Compound, Space group, System, Theory, Result
Na2TaNbO6, Fm-3m, at 12 GPa, GGA-PBEsol, lowest optical phonon at the zone centre (negative if imaginary) -177.3 cm⁻¹
La2O7Ti2, "Cmc2_1, orthorhombic", "biaxial ε∥ = -1.5%, (010) plane", SevenNet-l3i5+D3(BJ) (machine-learned potential), lowest optical phonon at the zone centre (negative if imaginary) 34.83 cm⁻¹
ordered Si0.375Ge0.625, "Pmm2, orthorhombic", "biaxial ε∥ = +0.75%, (100) plane", Tersoff (force field), lowest optical phonon at the zone centre (negative if imaginary) 116.5 cm⁻¹
ordered Ge0.5Si0.5C, "P-6m2, hexagonal", "uniaxial strain ∥ [0001]: +1%, transverse dimensions constant", PBEsol+D3(BJ)-ATM, lowest optical phonon at the zone centre (negative if imaginary) 51.18 cm⁻¹; mean electronic relative permittivity 9.727; long-wavelength refractive index (mean over directions) 3.119
AlAs3In2, "I-4m2, tetragonal", "(110) in-plane biaxial strain of -3.6%, no out-of-plane cell relaxation", r²SCAN, lowest optical phonon at the zone centre (negative if imaginary) 46.51 cm⁻¹
As3Ga2In, "P3m1, trigonal", "(10-10) in-plane biaxial strain of +1.6%, no out-of-plane cell relaxation", PET-MAD-S 1.6+D3(BJ) (machine-learned potential), lowest optical phonon at the zone centre (negative if imaginary) 47.69 cm⁻¹
NbP, P-6m2, on the lattice of MoP, GGA-PBEsol, lowest optical phonon at the zone centre (negative if imaginary) 426.0 cm⁻¹
CdHgTe3Zn, "P3m1, trigonal", -, PET-OMat-S (machine-learned potential), lowest optical phonon at the zone centre (negative if imaginary) 22.85 cm⁻¹